{"compound": "Nb4AlC2S", "space_group": "P-6m2", "method": "r2SCAN", "imaginary part of the interband dielectric function at 3 eV": 14, "imaginary part of the interband dielectric function at 5 eV": 9.2}
{"compound": "ordered Hf0.5Ti0.5Si2", "space_group": "Amm2, orthorhombic", "method": "r2SCAN", "imaginary part of the interband dielectric function at 3 eV": 20, "imaginary part of the interband dielectric function at 5 eV": 16}
{"compound": "Ba2Rh4InSn", "space_group": "P-3m1, trigonal", "method": "r2SCAN", "imaginary part of the interband dielectric function at 3 eV": 14, "imaginary part of the interband dielectric function at 5 eV": 3.0}
{"compound": "TiNiP", "space_group": "P21/m, monoclinic", "method": "r2SCAN", "imaginary part of the interband dielectric function at 0.5 eV": 52, "imaginary part of the interband dielectric function at 0.75 eV": 36, "imaginary part of the interband dielectric function at 1 eV": 28, "imaginary part of the interband dielectric function at 1.25 eV": 23, "imaginary part of the interband dielectric function at 1.5 eV": 23, "imaginary part of the interband dielectric function at 2 eV": 23}
{"compound": "Ca6Pb2N", "space_group": "Fm-3m, cubic", "method": "r2SCAN", "imaginary part of the interband dielectric function at 0.5 eV": 5.2, "imaginary part of the interband dielectric function at 0.75 eV": 5.5, "imaginary part of the interband dielectric function at 1 eV": 6.2, "imaginary part of the interband dielectric function at 1.25 eV": 6.8, "imaginary part of the interband dielectric function at 1.5 eV": 10, "imaginary part of the interband dielectric function at 2 eV": 19}
{"compound": "B2 MnNi", "space_group": "Pm-3m, cubic", "method": "r2SCAN", "imaginary part of the interband dielectric function at 3 eV": 10, "imaginary part of the interband dielectric function at 5 eV": 7.5}
{"compound": "BaAgZnGe2", "space_group": "I-4m2", "method": "r2SCAN", "imaginary part of the interband dielectric function at 0.5 eV": 24, "imaginary part of the interband dielectric function at 0.75 eV": 16, "imaginary part of the interband dielectric function at 1 eV": 9.6, "imaginary part of the interband dielectric function at 1.25 eV": 16, "imaginary part of the interband dielectric function at 1.5 eV": 16, "imaginary part of the interband dielectric function at 2 eV": 15}
{"compound": "Ba2PtSn2", "space_group": "C2/m, monoclinic", "method": "r2SCAN", "imaginary part of the interband dielectric function at 0.5 eV": 30, "imaginary part of the interband dielectric function at 0.75 eV": 21, "imaginary part of the interband dielectric function at 1 eV": 16, "imaginary part of the interband dielectric function at 1.25 eV": 14, "imaginary part of the interband dielectric function at 1.5 eV": 14, "imaginary part of the interband dielectric function at 2 eV": 11}
{"compound": "SrPdIn2", "space_group": "Cmcm, orthorhombic", "method": "r2SCAN", "imaginary part of the interband dielectric function at 3 eV": 12, "imaginary part of the interband dielectric function at 5 eV": 3.7}
{"compound": "ScMgAuZn", "space_group": "F-43m, cubic", "method": "r2SCAN", "imaginary part of the interband dielectric function at 3 eV": 14, "imaginary part of the interband dielectric function at 5 eV": 6.9}
{"compound": "CaLa3Al8", "space_group": "R3m, rhombohedral", "method": "r2SCAN", "imaginary part of the interband dielectric function at 3 eV": 15, "imaginary part of the interband dielectric function at 5 eV": 7.0}
{"compound": "Pd3Ga", "space_group": "P4/mbm", "method": "r2SCAN", "imaginary part of the interband dielectric function at 3 eV": 13, "imaginary part of the interband dielectric function at 5 eV": 7.0}
{"compound": "MgMn4GaC2", "space_group": "P-6m2, hexagonal", "method": "r2SCAN", "imaginary part of the interband dielectric function at 3 eV": 12, "imaginary part of the interband dielectric function at 5 eV": 12}
{"compound": "Rh4Zn3Si", "space_group": "I4/mmm, tetragonal", "method": "r2SCAN", "imaginary part of the interband dielectric function at 0.5 eV": 14, "imaginary part of the interband dielectric function at 0.75 eV": 14, "imaginary part of the interband dielectric function at 1 eV": 15, "imaginary part of the interband dielectric function at 1.25 eV": 16, "imaginary part of the interband dielectric function at 1.5 eV": 17, "imaginary part of the interband dielectric function at 2 eV": 16}
{"compound": "NbPt14Zn", "space_group": "P4/mmm", "method": "r2SCAN", "imaginary part of the interband dielectric function at 3 eV": 14, "imaginary part of the interband dielectric function at 5 eV": 6.1}
{"compound": "MgAg2Au2", "space_group": "C2/m", "method": "r2SCAN", "imaginary part of the interband dielectric function at 3 eV": 4.9, "imaginary part of the interband dielectric function at 5 eV": 3.9}